Simulation summary

compound; space group; system; method; remark; result
an O vacancy near the interface of HfO2 on Ga-terminated GaAs(001); -; 1.1 Å into the amorphous HfO2 from interface 2, the lower cation-terminated (001) face of GaAs against HfO2, at a site bonded to 1 Ga + 2 Hf, Fermi level at the VBM of GaAs, against O2 molecules; HSE06; "one site in one model; includes a wider rearrangement of the stack; the defect moves or rebonds away from this site; not converged with the cell's size; a lower structure may be missing; not checked against measurements"; defect formation energy in charge state +2 1.01 eV
Ni3Sn4; C2/m; Ni3Sn4-type structure, axes b < c < a, β = 105°, in shear on (010) along [001], other stresses relaxed; r²SCAN; -; "Cauchy shear stress at 21% shear strain 8.28 GPa; Cauchy shear stress at 22.8% shear strain 8.15 GPa; Cauchy shear stress at 24.5% shear strain 7.66 GPa"
reaction CoSi(s) + CoCp2(g) → Co2Si(s) + 15/2 C(s) + 5/2 CH4(g); -; -; RPBE//rev-vdW-DF2; this method missed its lab check, putting depositions too far uphill; "electronic contribution to the reaction energy -4.04 eV; free energy change of the reaction at 200 °C, 1 bar of each gas -4.71 eV; free energy change of the reaction at 300 °C, 1 bar of each gas -4.84 eV; free energy change of the reaction at 400 °C, 1 bar of each gas -4.95 eV"
amorphous 2:3:1 indium-gallium-zinc oxide; -; "O atom (bonded to 2 In and 1 Ga; 3.88 Å from the defect) at interstitial H (charge +1; as a hydroxyl; nearest metals Ga at 2.4 Å, In at 2.5 Å, Ga at 2.5 Å, Ga at 2.8 Å and Ga at 3.0 Å)"; r²SCAN; "such values missed their lab check; a learned potential made the glass; includes a lasting rearrangement of the glass"; "¹⁷O quadrupole coupling constant (C_Q) 4.67 MHz; electric field gradient asymmetry parameter 0.09"
a-In-Ga-O (cation ratio In:Ga = 3:1); -; "In atom (with a share of the trapped electrons; neighbours O at 2.06, 2.10, 2.24 and 2.32 Å; nearest metal In at 2.66 Å; 5.21 Å from the defect) at interstitial H (charge -1; as a hydroxyl; nearest metals In at 2.5 Å, In at 2.5 Å, In at 2.8 Å, In at 3.0 Å and In at 3.3 Å)"; LAK on r2SCAN geometries; "such values missed their lab check, which had only other elements; a learned potential made the glass; it may ionize in a larger cell; metals trap two of the electrons, and in HSE06 such forms are almost never as stable as charge +1; includes a lasting rearrangement of the glass"; "quadrupole coupling constant C_Q of ¹¹⁵In 199 MHz; electric field gradient asymmetry parameter 0.47"
NbSi2; P6222, #180; Na in solid solution, element-rich limits at μi = μi(pure element) or where a vacancy formation energy reaches zero, other compounds neglected; optB86b-vdW on r2SCAN geometries; not checked against measurements; "equilibrium Ea for interstitial diffusion from the ground-state site, Nb-rich 4.21 eV; equilibrium Ea for interstitial diffusion from the ground-state site, Si-rich 4.21 eV"
product adduct in the gas-phase ligand-exchange reaction of SnCl2 with AlI3 to give SnClI and AlClI2; -; singlet spin state; PBE0-D3(BJ)//ωB97X-D3(BJ); not checked against measurements; enthalpy minus the summed enthalpies of the isolated reactants, all at 298 K -156.1 kJ mol⁻¹
amorphous 3:1:1 indium-gallium-zinc oxide; -; "O atom (bonded to 3 In and 1 Ga; to 2 In and 1 Ga without the defect; 2.31 Å from the defect) at an O vacancy (charge +2; the missing O was bonded to 2 In and 1 Ga; nearest metals Ga at 1.8 Å, In at 2.0 Å, In at 2.5 Å, In at 3.4 Å and Zn at 3.5 Å)"; r²SCAN; "not checked against measurements; a learned potential made the glass; includes a lasting rearrangement of the glass; without the cell's charged background, about 0.2 eV higher per unit of positive charge; with the core hole its sign may differ"; "O 1s binding energy shift in the initial-state approximation, relative to the O mean in the pristine film 0.73 eV; initial-state O 1s core-level binding energy shift relative to the same atom in the defect-free structure 0.88 eV"
zircon-type HfO4Si; -; lanthanum–vacancy complex (La_{Hf}–V_{O}), charge +2, spin 1/2, about C1 symmetry, nucleus: Hf with 8 O at 2.04 to 2.29 Å, 2.1 Å from the atom with the most spin; HSE06; "the defect's images may have set the spin's place; the isotropic part lacks core polarization"; "¹⁷⁷Hf isotropic hyperfine parameter a_iso -18.1 MHz; dipolar ¹⁷⁷Hf hyperfine coupling constant T (A∥ = a_iso + 2T) -0.61 MHz"
NH3* → NH2* + H* on Mo(110) already carrying 3.6 × 10¹⁴ PF3/cm²; -; surface cell area 1.12 nm²; harmonic transition-state theory on optB88-vdW//rev-vdW-DF2; "the same calculation in rev-vdW-DF2 missed its lab check on clean surfaces' barriers; any barrier to entering the layer is left out"; log10 of the reactive sticking coefficient at 300 °C, neglecting site blocking by the layer 0.0
bare β-Ga2O3(010); -; "N atom (in NH2; bonded to 2 H, and to 2 Ga of the surface) of the adsorbed product of the step NH3 → NH2* + H* (NH3 dissociates at a bond to H), coverage 0.73 per nm²"; HSE06 ΔSCF on r2SCAN+rVV10 geometries; "not checked against measurements; the surface is metastable, as it has a lower form; the product may have lower forms"; EB(N 1s) − EB(N 1s of N bonded to 3 H in gas-phase NH3) -0.17 eV
otherwise adsorbate-free Ge(001)-(2×1); -; "reaction CH2* → CH* + H* (decomposition of an adsorbed fragment; the group's H moves to a surface Ge atom that is bonded to its site) bridging neighbouring atoms of two dimers in one row (Ge and Ge), 2.56 nm² surface cell"; r2SCAN+rVV10; "other bonds change too; the surface rearranged as it relaxed"; change in zero-point energy on reaction -0.12 eV
Ge atom inserted into amorphous AlN; -; charge state q = 0, arithmetic mean over cells; DD-PBE0 on r2SCAN geometries; "not checked against measurements; a learned potential made the glass; a lower path may be missing"; Em for migration 10 Å away from the lowest-energy site 4.36 eV
monoclinic HfO2; -; carbon–zirconium complex (C_{O}–Zr_{Hf}), charge +3, spin 1/2, on the O site with 3 Hf at a mean 2.08 Å, about C1 symmetry, nucleus: O with 1 C at 1.38 Å, 1 Hf at 2.19 Å and 1 Zr at 2.22 Å, 1.38 Å from the atom with the most spin; DD-PBE0 on HSE06 geometries; -; "a_iso(¹⁷O) -11.0 MHz; anisotropic part b of the ¹⁷O hyperfine interaction (A∥ = a_iso + 2b) -18.7 MHz; CQ(¹⁷O) -7.34 MHz; N↑ − N↓ in the atom's Voronoi cell 0.107 electrons"
crystalline GaF3; R-3c; etch reaction GaF3(s) + 3 C2H6(g) → Ga(C2H5)3(g) + 3 HF(g); HSE06-D3(BJ)//r2SCAN+rVV10; only r2SCAN+rVV10 has a lab check's verdict; ΔE_rxn per atom removed (overall reaction) 5.42 eV
amorphous Ga-Zn oxide (Ga:Zn = 1:1); -; Zn atom (bonded to 4 O at 1.94 to 2.10 Å), defect-free, quenched sample 7; r²SCAN; "such values missed their lab check; a learned potential made the glass"; "⁶⁷Zn quadrupolar coupling constant C_Q 11.4 MHz; electric field gradient asymmetry parameter 0.68"
hydrogen-terminated 4H-SiC(000-1) with one C-H bond per top-layer C atom; -; "etch step (*Si)2CH2 + H(g) → (*Si)CH3 + *Si• (H• breaking the C-Si back bond, from the C side; once the site has reacted with 1 H2), 0.98 nm² surface cell"; r2SCAN+rVV10; on the hexagonally stacked one of this polytype's two terraces; new C-H bond length in the product 1.10 angstrom
polar orthorhombic HfO2 with Sn substituting for 6.25% of the cations; -; ε = +2% (biaxial), (001) film, Hf30Sn2O64 SQS supercell, uniform P reversal, spacer and polar layers trading places; PBEsol; "the same calculation in r2SCAN+rVV10 missed its lab check; real films switch at far lower fields"; "intrinsic coercive field from the maximum slope of the switching path, forward 36.4 MV/cm; theoretical intrinsic coercivity from the steepest slope of the polarization-reversal path, backward 28.5 MV/cm"
clean AlN(0001)-(2×2) surface with Al adatoms; -; "reaction NH2N(CH3)2(g) → NH2* + N(CH3)2* (dissociative adsorption; NH2 goes to the Al rest atom and N(CH3)2 to the Al adatom) at an adatom and the nearest rest atom (bare Al and bare Al), 1.00 nm² supercell"; rev-vdW-DF2//r2SCAN+rVV10; r2SCAN+rVV10 missed its lab check on barriers; "ΔE‡ relative to the adsorbed reactants 0.42 eV; transition-state energy relative to the separated reactants -1.24 eV; reverse activation energy 3.14 eV"
a single Cu adatom on two layers of pseudomorphic Mo on Ru(0001); -; -; r2SCAN+rVV10; "a lower site may have been missed; the adatom is partly embedded, or the surface buckles under it; probably depends on the cell's size; the added element's arrangement is assumed"; "d(ad–Mo), shortest, most stable site 2.51 angstrom; adsorption height at the most stable site, measured from the clean surface's topmost atom 1.93 angstrom; Bader charge at the preferred adsorption site -0.18 e; magnitude of the adatom's Hirshfeld magnetic moment (spin only) at the lowest-energy site 0.00 Bohr magnetons"
tetragonal (P42/nmc) HfO2 with Y on 6.25% of the cation sites and H on 3.12% of the anion sites; -; stress-free, one quasi-random Hf30Y2O62H2 cell; r2SCAN+rVV10; -; "effective coordination number of Y 7.6; mean bond length at Y sites 2.292 angstrom; effective coordination number of Hf 6.7; mean bond length at Hf sites 2.136 angstrom; effective coordination number of O 3.4; mean bond length at O sites 2.145 angstrom"
polar Pca2₁ phase of ZrO2 with 6.25 cat.% Ba and compensating vacancies on 3.12% of O sites; -; -2% biaxial strain relative to the polar phase's (001) plane, lowest-energy orientation for this phase, one Zr30Ba2O62 SQS cell; HSE06 on r2SCAN+rVV10 geometries; not checked against measurements; "highest occupied state relative to that of the polar Pca2_1 film (anion alignment) -0.08 eV; lowest unoccupied level relative to that of the polar Pca21 film, aligned at the anions -0.05 eV"
gaseous B(vinyl); -; name: vinylboron; binary-encounter-Bethe (BEB) theory on G0W0 levels//ωB97X-D3(BJ); not checked against measurements; "total electron ionization cross section at 70 eV 7.25 Å²; total electron ionization cross section at 100 eV 6.92 Å²; total electron ionization cross section at 200 eV 5.34 Å²; total electron ionization cross section at 500 eV 3.07 Å²; total electron ionization cross section at 1000 eV 1.85 Å²"
fourth intermediate in the aqueous cleavage of the Si-O bond of Si(OSiH3)F2-OSiH3 (a cluster model of SiO2) by F⁻; -; "6 further explicit waters, etchant at 1 mol/L, associative path; at this point: adduct"; B3LYP-D4/C-PCM; -; Si(central)–O(leaving) bond length 1.913 angstrom
ordered Ga0.75Al0.25P; P-43m, #215; substitutional rhodium impurity at the gallium site, alloy with an ordered atomic arrangement; DD-RSH-CAM; a lower state may be missing; FWHM at 300 K of the luminescence from electron capture by a centre of charge +1 0.29 eV
amorphous Al2O3 sandwiched between TiN(001) electrodes with 5.2 additional O atoms/nm²; -; "added O atom (bonded to 1 Al at 1.70 Å and 1 Ti at 1.75 Å with an angle of 119°; 1.7 Å into the amorphous Al2O3 from the electrode's outer plane) at interstitial O (1.7 Å into the amorphous Al2O3 from the electrode's outer plane) in a stack"; r2SCAN ΔSCF; "atoms' shifts narrowly missed their lab check; one small model of the interface; the stack has a lower, rebuilt form; includes a wider rearrangement of the stack; atoms move off their sites; the oxide's binding energies are probably too high"; O 1s CEBE (zero at EF, scale calibrated to one measured line) 529.68 eV
RuSi; Pm-3m, #221; substitutional cobalt impurity at the silicon site, element-rich limits at μi = μi(pure element) or where a vacancy formation energy reaches zero, other compounds neglected; RPBE on r2SCAN geometries; "not checked against measurements; a structure wasn't relaxed in its final electronic state; may not be converged with the cell's size"; "heat of solution of bulk cobalt at the Ru-rich limit 0.69 eV; heat of solution of bulk cobalt at the Si-rich limit 1.16 eV"
thermal Ir ALD on Ir(111) (Ir(COD)Cp/purge/O2/purge/H2/purge); -; doses: 10 Pa for 2 s then 100 Pa for 10 s then 100 Pa for 10 s, with 5 s purges, cod: 1,5-cyclooctadiene; a mean-field microkinetic model on r2SCAN+rVV10//rev-vdW-DF2 (worse than guessing on published processes); "this model missed its lab check; the model has no sink for the precursor's carbon, so any that stays limits growth"; T_min of the ALD window (scan range 50–400 °C) 300 °C
Sb adatom on bare RuAl(110); -; -; transition-state theory on r2SCAN+rVV10 with rev-vdW-DF2's prefactor; "this method missed its lab check on barriers; the program warned about an electronic state; the slab's magnetism may be an artefact"; "jump rate per path along the easiest diffusion direction at 25 °C 1.1 s⁻¹; jump rate per path along the easiest diffusion direction at 100 °C 320 s⁻¹; jump rate per path along the easiest diffusion direction at 250 °C 210000 s⁻¹; jump rate per path along the easiest diffusion direction at 400 °C 7.7e+06 s⁻¹"
interstitial Si near the interface of HfO2/SiO2 on Si(001); -; 0.4 Å into the amorphous SiO2 from interface 2, the first interface of SiO2 with HfO2, bonded to 3 O + 1 Si at charge +2, bonded to 3 O + 1 Si at charge 0; HSE06; one site in one model; "spin-only total magnetic moment of the supercell, charge state 0 0.00 Bohr magnetons; d(Si–O), shortest bond of the Si atom, q = 0 1.631 angstrom; atomic charge of Si in the intrinsic atomic orbital basis, charge state 0 1.29 e"
HCl* on SiCl-precovered Ni-terminated δ-Ni2Si(100) (cell axes ordered b < a < c, 3.8 SiCl per nm²); -; surface cell area 1.05 nm²; RPBE//rev-vdW-DF2; the same calculation in rev-vdW-DF2 missed its lab check on clean surfaces; energy of adsorption (negative = exothermic) -0.26 eV
β-N4Si3; P63/m, #176; substitutional potassium impurity at the silicon site, relaxed off-site K, interstitial–vacancy-like configuration, defect charge -3; HSE06 (partly with r2SCAN force constants) + T-matrix; "not checked against measurements; the defect's scattering is probably a little low; a charged defect's resonance can depend on the cell's size; this method makes the pure crystal's conductivity far too high; rough, as a distortion around the defect is nearly unstable"; lowest frequency of resonant phonon scattering, identified from phase shifts, sharp or broad 3.0 THz